compound  space group  case  theory  result
CaAu2Ga8  I4/mmm, no. 139  (101) facet  DFT (PBEsol)  surface energy per unit area 0.8 J/m²
Zr3Te2  I4/mmm  -  r2SCAN+D4  volume 26 A^3/atom
TaNb6Al  I4/mmm, no. 139  -  isotropic Eliashberg theory in r2SCAN  superconducting critical temperature T_c from the isotropic Eliashberg equations 10.0 K
ordered Zr0.75Ti0.25N  I4/mmm, no. 139  -  r2SCAN meta-GGA  bulk modulus K 266 GPa